Within GGA-PBEsol, ScNi3PtAu (R3m) is found to have a volume per atom of 13.7 Å^3/atom.